{"formula": "aqueous complex formation ([Cu(H2O)6]^2+ + C6H8N3O2^- = [Cu(C6H8N3O2)(H2O)4]^+ + 2 H2O)", "case": "ligand, in any protonation state: L-histidinate", "xc": "ωB97M-V/SMD//B3LYP-D4 with 12 explicit outer waters", "remark": "this method missed its lab check; the method's mean absolute error on like measurements is 2.5 log units", "log10 K_assoc at T = 25 °C": 15.4, "standard molar Gibbs energy of reaction at 25 °C [kJ mol⁻¹]": -88.1}
{"formula": "TiN", "sg": "Fm-3m", "case": "periodically ordered alloy containing 1 Al_Ti per 8 Ti lattice sites, neutral Ti7AlN8 cell of symmetry Fm-3m, in tension along [100], other stresses relaxed", "xc": "DFT-r2SCAN", "shortest interatomic distance d(Al–N) at the highest stress for pairs that were neighbours before straining [Å]": 1.98, "length of the longest original Al–N bond at the stress maximum [Å]": 2.44, "shortest interatomic distance d(Ti–N) at the highest stress for pairs that were neighbours before straining [Å]": 2.06, "length of the longest original Ti–N bond at the stress maximum [Å]": 2.42}
{"formula": "amorphous In-Ga oxide (In:Ga = 1:5)", "case": "In atom (bonded to 5 O at 2.07 to 2.16 Å), defect-free, quenched sample 8", "xc": "DFT-r2SCAN", "remark": "such values missed their lab check, which had only other elements; a learned potential made the glass", "¹¹⁵In nuclear quadrupole coupling constant (C_Q) [MHz]": 202, "electric-field-gradient (EFG) asymmetry η": 0.57}
{"formula": "amorphous In-Ga-Zn oxide (In:Ga:Zn = 4:1:1)", "case": "Ga atom (bonded to 4 O; 3.99 Å from the defect) at an O vacancy holding two H (charge +2; as one H on metal and a hydroxyl; the missing O was bonded to 4 In; nearest metals In at 2.1 Å, In at 2.3 Å, In at 2.5 Å, In at 2.6 Å and Ga at 3.3 Å)", "xc": "DFT-r2SCAN", "remark": "such values missed their lab check; a learned potential made the glass", "⁷¹Ga quadrupolar coupling constant C_Q [MHz]": -7.0, "electric-field-gradient (EFG) asymmetry η": 0.86}